Task: estimate the r2SCAN+rVV10 result for S/Se site exchange in Sb8Se3S9 (P-1) (charge: 0).
Answer: energy required to interchange two atoms on nearby lattice sites -0.04 eV

Task: estimate the r2SCAN meta-GGA result for Hf/Nb site exchange in HfNbO4 (P2_1/c) (charge: 0).
Answer: energy required to interchange two atoms on nearby lattice sites -0.59 eV

Q: What does r2SCAN meta-GGA give for Cu/Ti site exchange in TiCu2P (I4_1/amd) (charge: 0)?
A: The energy required to interchange two atoms on nearby lattice sites is 2.53 eV.

Q: What does r2SCAN meta-GGA give for Co/Ru site exchange in Co2RuGa3 (P4/mmm) (charge: 0)?
A: The energy required to interchange two atoms on nearby lattice sites is -0.07 eV.

Q: What does r2SCAN meta-GGA give for Nb/V site exchange in Nb3VS6 (P6_322) (charge: 0)?
A: The energy required to interchange two atoms on nearby lattice sites is 1.60 eV.

Q: What does r2SCAN meta-GGA give for Li and Ta on each other's sites in ferroelectric LiTaO3 (R3c) (charge: 0)?
A: The energy required to interchange two atoms on nearby lattice sites is 2.20 eV.

Task: estimate the r2SCAN meta-GGA result for Cr and Pd on each other's sites in Ag2PdCr2S6 (C2/m) (charge: 0).
Answer: energy required to interchange two atoms on nearby lattice sites 0.29 eV

Q: What does r2SCAN meta-GGA give for Ag/Na site exchange in Na4Ag2BiP (Amm2) (charge: 0)?
A: The energy required to interchange two atoms on nearby lattice sites is 1.01 eV.

Task: estimate the r2SCAN meta-GGA result for P/V site exchange in V2P (Pnma) (charge: 0).
Answer: energy required to interchange two atoms on nearby lattice sites 4.53 eV

Q: What does r2SCAN+rVV10 give for Cd/Te site exchange in Cd4Te3Se (Pmm2) (charge: 0) (remark: ends as another defect, in which an exchanged atom lies far from the site that it was given)?
A: The energy required to interchange two atoms on nearby lattice sites is 2.08 eV.

Task: estimate the r2SCAN meta-GGA result for Ge/Zn site exchange in SrZn2Ge2 (I4/mmm) (charge: 0).
Answer: energy required to interchange two atoms on nearby lattice sites 0.78 eV

Task: estimate the r2SCAN meta-GGA result for In/V site exchange in InVO4-V (charge: 0).
Answer: energy required to interchange two atoms on nearby lattice sites 1.39 eV

Q: What does r2SCAN meta-GGA give for Ir/Si site exchange in LaIrSi3 (I4mm) (charge: 0)?
A: The energy required to interchange two atoms on nearby lattice sites is 1.43 eV.

Q: What does r2SCAN meta-GGA give for La/Y site exchange in La3YIr8 (R3m) (charge: 0)?
A: The energy required to interchange two atoms on nearby lattice sites is -0.17 eV.

Q: What does r2SCAN+rVV10 give for Se and Sn on each other's sites in Sn5Se7 (C2/m) (charge: 0)?
A: The energy required to interchange two atoms on nearby lattice sites is 1.93 eV.

Q: What does r2SCAN+rVV10 give for Cl/O site exchange in Pb4(CO3)Cl6·H2O (P2_1/m) (charge: 0)?
A: The energy required to interchange two atoms on nearby lattice sites is 2.29 eV.

Q: What does r2SCAN meta-GGA give for B/Co site exchange in YCo2B2 (I4/mmm) (charge: 0)?
A: The energy required to interchange two atoms on nearby lattice sites is 3.56 eV.

Task: estimate the r2SCAN+U result for Ca/Na site exchange in Na2CaUF8 (I-4m2) (charge: 0).
Answer: energy required to interchange two atoms on nearby lattice sites 0.07 eV

Task: estimate the r2SCAN+rVV10 result for Ag and In on each other's sites in AgIn3P2Se2 (P-4m2) (charge: 0).
Answer: energy required to interchange two atoms on nearby lattice sites 0.66 eV

Q: What does r2SCAN meta-GGA give for Rh/Si site exchange in La2Rh3Si5 (Ibam) (charge: 0)?
A: The energy required to interchange two atoms on nearby lattice sites is 0.90 eV.

Task: estimate the r2SCAN meta-GGA result for La/Mg site exchange in D03 LaMg3 (charge: 0).
Answer: energy required to interchange two atoms on nearby lattice sites 1.62 eV

Q: What does r2SCAN+U give for Mg/Ti site exchange in MgTi2O4 (I4_1/a) (charge: 0)?
A: The energy required to interchange two atoms on nearby lattice sites is 0.72 eV.

Task: estimate the r2SCAN meta-GGA result for Pt and Ti on each other's sites in L12 TiPt3 (Pm-3m) (charge: 0).
Answer: energy required to interchange two atoms on nearby lattice sites 1.75 eV

Q: What does r2SCAN meta-GGA give for Ge and Ta on each other's sites in TaGe2 (P6222) (charge: 0)?
A: The energy required to interchange two atoms on nearby lattice sites is 3.87 eV.